First-principles data

GaHg2CuS4 (I-4), silicon replacing gallium (Si_Ga), growth conditions giving the lowest defect formation energy by r²SCAN with HSE06 band edges -> E_form (EF at midgap) -0.13 eV
CuHg2AlS4 (I-4), N on S's site, in the growth that favours it most by r²SCAN with HSE06 band edges -> E_form (EF at midgap) 3.12 eV
2H-WSe2 (P63/mmc), manganese replacing tungsten (Mn_W), growth conditions giving the lowest defect formation energy by r²SCAN+rVV10 with HSE06 band edges -> E_form (EF at midgap) 1.58 eV
SnZnCu2Se3S (P1), fluorine replacing selenium (F_Se), 1a position (0.16, 0.64, 0.78), optimal growth conditions for forming this defect by r²SCAN with HSE06 band edges (remark: further charges may be stable) -> E_form (EF at midgap) 1.27 eV
BaAg2S2 (P-3m1), La on Ba's site, in the growth that favours it most by r²SCAN with HSE06 band edges -> E_form (EF at midgap) 0.69 eV
α-GaGeTe, oxygen replacing tellurium (O_Te), growth conditions giving the lowest defect formation energy by r²SCAN+rVV10 with HSE06 band edges -> E_form (EF at midgap) 1.27 eV
C7H10N2 (P21/c), H vacancy, site 4e at 0.4 0.13 0.51, in equilibrium with the phases into which the crystal would decompose by r²SCAN+rVV10 with HSE06 band edges (remark: further charges may be stable) -> E_form (EF at midgap) 1.08 eV
WMoSe4 (Cmm2), Mo vacancy, in the growth that favours it most by r²SCAN+rVV10 with HSE06 band edges (remark: further charges may be stable) -> E_form (EF at midgap) 3.11 eV
Al4SbAs3 (P-43m), antimony vacancy (V_Sb), growth conditions giving the lowest defect formation energy by r²SCAN+rVV10 with HSE06 band edges (remark: further charges may be stable) -> E_form (EF at midgap) 2.91 eV
BaP4Te2 (Pnma), sulfur replacing phosphorus (S_P), growth environment most conducive to this defect, lattice site 4c (0.1, 0.25, 0.67) by r²SCAN+rVV10 with HSE06 band edges (remark: further charges may be stable) -> E_form (EF at midgap) 1.31 eV
Na3BP2 (P21/c), interstitial P, in the growth that favours it most by r²SCAN with HSE06 band edges -> E_form (EF at midgap) 1.64 eV
AgCuAl2Se4 (I-42m), F on Se's site, in the growth that favours it most by r²SCAN with HSE06 band edges -> E_form (EF at midgap) 2.04 eV
CdAg2SiTe2Se2 (C2), indium replacing cadmium (In_Cd), growth conditions giving the lowest defect formation energy by r²SCAN+rVV10 with HSE06 band edges (remark: further charges may be stable) -> E_form (EF at midgap) 0.36 eV
Ga2SrAs2 (P2/m), carbon replacing arsenic (C_As), lattice site 2n, (x, y, z) = (0.24, 0.5, 0.02), synthesis conditions where the defect forms most readily by r²SCAN with HSE06 band edges -> E_form (EF at midgap) 1.77 eV
Tb3WO9B (P63), boron vacancy (V_B), growth conditions giving the lowest defect formation energy by r²SCAN with HSE06 band edges (remark: further charges may be stable) -> E_form (EF at midgap) 3.17 eV
Al2Cu2TeSe3 (C2), cobalt replacing copper (Co_Cu), growth conditions giving the lowest defect formation energy by r²SCAN with HSE06 band edges (remark: further charges may be stable) -> E_form (EF at midgap) 0.61 eV